Within r2SCAN with spin–orbit coupling, Rb2HgBrCl3 (space group Immm) is found to have a valence spin splitting of 0.00 meV, a valence spin splitting coefficient α of 0.00 eV Å, a conduction spin splitting of 0.00 meV and a conduction spin splitting coefficient α of 0.00 eV Å.
Cd(BF4)Br (space group C2/m) was studied in r2SCAN+rVV10, where its field gradient Vzz (Cd) equals 10.6 ×10²¹ V/m², its field gradient's asymmetry (Cd) equals 0.96, its field gradient Vzz (B) equals 0.31 ×10²¹ V/m², its field gradient's asymmetry (B) equals 0.19, its quadrupole coupling size (B) equals 0.307 MHz and its highest NQR line (B) equals 0.154 MHz.
Within r2SCAN meta-GGA, Mg6Pt2Au (space group Immm) is found to have a plasma frequency of 6.15 eV, a rms Fermi velocity of 10.0 ×10⁵ m/s, a resistivity times mean free path of 13.9 ×10⁻¹⁶ Ω m², a lowest plasma frequency of 6.09 eV, a highest plasma frequency of 6.25 eV and a resistivity times mean free path along best axis of 13.3 ×10⁻¹⁶ Ω m².
Within r2SCAN meta-GGA, Hf3RhGe3 (space group C2/m) is found to have a volume of 18 Å³ per atom.
MgHf3Ir4 (space group R-3m) was studied in r2SCAN meta-GGA, where its energy of formation equals -0.9 eV per atom.
Within r2SCAN+U, NiS3O9 (space group Cc) is found to have a mean spins with what they induce (Ni) of 2 μB.
TiPd2Pt (space group Cmcm) was studied in r2SCAN meta-GGA, where its interband ε2 (3 eV) equals 27 and its interband ε2 (5 eV) equals 6.9.
La2Ir4ZnSn3 (space group P-4m2) was studied in r2SCAN meta-GGA, where its reflectance (450 nm) equals 51 %, its reflectance (550 nm) equals 52 %, its reflectance (633 nm) equals 54 % and its reflectance (650 nm) equals 54 %.
Within r2SCAN meta-GGA, Ta6Nb3Mo (space group P21/m) is found to have an elastic constant (C11) of 271 GPa, an elastic constant (C12) of 163 GPa, an elastic constant (C13) of 158 GPa, an elastic constant (C22) of 271 GPa, an elastic constant (C23) of 160 GPa and an elastic constant (C33) of 281 GPa.
Within r2SCAN meta-GGA, Zr2Ti5Co2Rh (space group P4/mbm) is found to have a reflectance (450 nm) of 54 %, a reflectance (550 nm) of 57 %, a reflectance (633 nm) of 57 % and a reflectance (650 nm) of 58 %.
K2Cd3Ge2S8 (space group C2) was studied in r2SCAN+rVV10, where its electrons per atom (filled shells, Ge 4p) equals 2.2, its electrons per atom (filled shells, S 3p) equals 4.9 and its band centre from the valence band top (filled shells, S 3p) equals -1.91 eV.
ScMg2Ag6 (space group C2/c) was studied in r2SCAN meta-GGA, where its states at the Fermi level per eV per atom of its element (Sc 3d) equals 1.06 and its states at the Fermi level per eV per atom of its element (Ag 4d) equals 0.044.
La2Ni3GaGe4 (space group P-4m2) was studied in r2SCAN meta-GGA, where its nearest neighbours (Ni–Ge) equals 2.40 Å, its nearest neighbours (Ga–Ge) equals 2.54 Å and its nearest neighbours (La–Ge) equals 3.19 Å.
Within r2SCAN meta-GGA, WTeO6 (space group R-3) is found to have a quadrupole coupling size (O) of 7.32 MHz and a highest NQR line (O) of 2.19 MHz.
Within r2SCAN meta-GGA, PdAu4Sn (space group C2/m) is found to have an absorption of a small sphere in water (400 to 700 nm) of 20 μm²/μm³ and an absorption of a small sphere in water (700 to 1350 nm) of 3.8 μm²/μm³.
Fe3Pt4Zn (space group Pmmm) was studied in r2SCAN meta-GGA, where its volume equals 14 Å³ per atom.
Within r2SCAN meta-GGA, Au3InSn3 (space group R-3) is found to have a volume of 25 Å³ per atom.
Within r2SCAN meta-GGA, Pd2PtSn4 (space group R-3m) is found to have an electrons per atom (filled shells, Pd 4d) of 9.3, a band centre from the Fermi level (filled shells, Pd 4d) of -3.72 eV, an electrons per atom (filled shells, Pt 5d) of 9.1, a band centre from the Fermi level (filled shells, Pt 5d) of -3.64 eV, an electrons per atom (filled shells, Sn 5s) of 1.5 and a band centre from the Fermi level (filled shells, Sn 5s) of -7.44 eV.
Within HSE06 hybrid DFT, Fe2O(CO3)2 (space group P321) is found to have a calculated band gap of 4.3 eV.
Within r2SCAN+rVV10, La5PtSb2 (space group Pbam) is found to have a unscreened plasma energy of free electrons of 1.72 eV, a least unscreened plasma energy over polarisations of 1.35 eV, a lowest plasmon of 13.00 eV, a plasmonic quality −ε1/ε2 at 633 nm of 0.03, a sunlight absorbed by an opaque piece of 48 % and a daylight through a 10 nm film of 41 %.
Within r2SCAN meta-GGA, Ta4NiSi (space group P4/mcc) is found to have a mean Bader charge (Ta) of 0.66 e, a mean Bader charge (Ni) of -1.35 e and a mean Bader charge (Si) of -1.29 e.
Rb2LiNbS4 (space group Fddd) was studied in HSE06 hybrid DFT, where its calculated least direct gap equals 3.22 eV and its calculated band gap with spin-orbit coupling equals 3.13 eV.
Within r2SCAN meta-GGA, CaPtAuGe2 (space group P4/nmm) is found to have a colour CIELAB (L*) of 79, a colour CIELAB (a*) of 1, a colour CIELAB (b*) of 6 and a colour CIELAB (C*) of 6.
MnHfO4 (space group P2/c) was studied in r2SCAN+U, where its quadrupole coupling size (Hf) equals 2246 MHz and its highest NQR line (Hf) equals 458 MHz.
Within r2SCAN meta-GGA, Nb2WCo9 (space group P4/mmm) is found to have a mean Bader charge (Nb) of 1.21 e, a mean Bader charge (W) of 0.74 e and a mean Bader charge (Co) of -0.35 e.
Within r2SCAN meta-GGA, MgCo4Zn8 (space group I4/mmm) is found to have a magnetisation of 0.37 T and a spin polarisation at Fermi level of 14 %.
Within r2SCAN meta-GGA, V6CoGa (space group Pm-3) is found to have an electrons per atom (filled shells, Ga 4p) of 2.7 and a band centre from the Fermi level (filled shells, Ga 4p) of -3.25 eV.
Within r2SCAN+rVV10, C13H18N4O3S (space group P-1) is found to have a mean electron mass of 5.20 electron masses.
CoAu2(CN)8·8H2O (space group P-1) was studied in r2SCAN+rVV10, where its elastic constant (C11) equals 21.7 GPa, its elastic constant (C12) equals 13.9 GPa, its elastic constant (C13) equals 18.0 GPa, its elastic constant (C22) equals 26.0 GPa, its elastic constant (C23) equals 17.6 GPa and its elastic constant (C33) equals 76.0 GPa.
Within r2SCAN+rVV10, NpHf2Se6 (space group C2/m) is found to have a mean Bader charge (Np) of 1.87 e, a mean Bader charge (Hf) of 2.10 e and a mean Bader charge (Se) of -1.01 e.
AgZn2WO6 (space group C2/m) was studied in r2SCAN with spin–orbit coupling, where its orbital moments (spins along [−0.01 1 0.02], Ag) equals 0.032 μB and its orbital moments (spins along [−0.48 −0.05 1], Ag) equals 0.034 μB.
Cs2LiGaBi2 (space group Ibam) was studied in r2SCAN+rVV10, where its band centre from the valence band top (filled shells, Bi 6s) equals -10.38 eV, its electrons per atom (filled shells, Bi 6p) equals 4.1 and its band centre from the valence band top (filled shells, Bi 6p) equals -1.56 eV.